{"compound": "Sc2HfAlN", "space_group": "P4/mmm", "method": "DFT (r2SCAN)", "wavelength (dip in reflectance) [nm]": 410, "reflectance (dip in reflectance) [%]": 53}
{"compound": "Sc3CuAu2", "space_group": "P4/mmm", "method": "DFT (r2SCAN)", "wavelength (dip in reflectance) [nm]": 500, "reflectance (dip in reflectance) [%]": 25}
{"compound": "Sr2LaSe3", "space_group": "P-3m1", "method": "r²SCAN+rVV10", "wavelength (dip in reflectance) [nm]": 520, "reflectance (dip in reflectance) [%]": 6}
{"compound": "Zr2CoAu", "space_group": "P4/mmm", "method": "DFT (r2SCAN)", "wavelength (dip in reflectance) [nm]": 450, "reflectance (dip in reflectance) [%]": 40}
{"compound": "ErCo2B2", "space_group": "I4/mmm", "method": "DFT (r2SCAN)", "wavelength (dip in reflectance) [nm]": 400, "reflectance (dip in reflectance) [%]": 36}
{"compound": "LaCo2Al9", "space_group": "I41/amd", "method": "DFT (r2SCAN)", "wavelength (dip in reflectance) [nm]": 420, "reflectance (dip in reflectance) [%]": 54}
{"compound": "B2 ScRh", "method": "DFT (r2SCAN)", "wavelength (dip in reflectance) [nm]": 420, "reflectance (dip in reflectance) [%]": 27}
{"compound": "Y3Ni2Sn4", "space_group": "C2/m", "method": "DFT (r2SCAN)", "wavelength (dip in reflectance) [nm]": 590, "reflectance (dip in reflectance) [%]": 41}